{"compound": "Au1 Bi1 C2 Sc4", "space_group": "P-6m2, no. 187", "method": "DFT (r2SCAN)", "shear modulus [GPa]": 52.5, "Young's modulus [GPa]": 135, "Poisson ratio": 0.28, "density [g/cm³]": 7.11, "hydrostatic bulk modulus [GPa]": 102, "universal anisotropy index": 0.08}
{"compound": "Ba2 Fe3 O8", "space_group": "P-1, no. 2", "method": "r²SCAN+U shifted to the HSE06 gap", "computed onset above band gap [eV]": 0.32, "onset of direct absorption at 10 per μm [eV]": 2.65, "direct absorption at 589 nm [per μm]": 0.00, "efficiency of an ideal solar cell 0.5 μm thick by direct absorption [%]": 11.3}
{"compound": "Gd3 Ir1", "space_group": "Pnma, no. 62", "method": "DFT (r2SCAN)", "nearest neighbours (Gd–Ir) [Å]": 2.76}
{"compound": "cadmium antimonide (CdSb)", "space_group": "Pbca, no. 61", "method": "r²SCAN+rVV10", "electrons per atom (filled shells, Cd 4d)": 10, "band centre from the valence band top (filled shells, Cd 4d) [eV]": -9.20, "electrons per atom (filled shells, Sb 5s)": 1.8, "band centre from the valence band top (filled shells, Sb 5s) [eV]": -9.47, "electrons per atom (filled shells, Sb 5p)": 4.1, "band centre from the valence band top (filled shells, Sb 5p) [eV]": -2.69}
{"compound": "In1 P2 Pd7 Te2", "space_group": "I4/mmm, no. 139", "method": "DFT (r2SCAN)", "elastic constant (C11) [GPa]": 173, "elastic constant (C12) [GPa]": 118, "elastic constant (C13) [GPa]": 78.8, "elastic constant (C33) [GPa]": 194, "elastic constant (C44) [GPa]": 30.4, "elastic constant (C66) [GPa]": 86.4}
{"compound": "CrNi5Rh2", "space_group": "Pbam", "method": "DFT (r2SCAN)", "plasma frequency [eV]": 4.15, "rms Fermi velocity [×10⁵ m/s]": 2.58, "resistivity times mean free path [×10⁻¹⁶ Ω m²]": 8.59, "lowest plasma frequency [eV]": 3.97, "highest plasma frequency [eV]": 4.39, "resistivity times mean free path along best axis [×10⁻¹⁶ Ω m²]": 7.96}
{"compound": "Bi1 K2 Te4 Y1", "space_group": "P2/m, no. 10", "method": "r²SCAN+rVV10", "field gradient Vzz (Y) [×10²¹ V/m²]": 0.64, "field gradient's asymmetry (Y)": 0.85, "field gradient Vzz (Bi) [×10²¹ V/m²]": 5.54, "field gradient's asymmetry (Bi)": 0.43, "quadrupole coupling size (Bi) [MHz]": 56.5, "highest NQR line (Bi) [MHz]": 9.28}
{"compound": "O6 Sb1 V1 Y1", "space_group": "Cc, no. 9", "method": "r²SCAN+U", "field gradient Vzz (Y) [×10²¹ V/m²]": -2.72, "field gradient's asymmetry (Y)": 0.80, "field gradient Vzz (V) [×10²¹ V/m²]": 7.25, "field gradient's asymmetry (V)": 0.13, "quadrupole coupling size (V) [MHz]": 9.12, "highest NQR line (V) [MHz]": 1.95}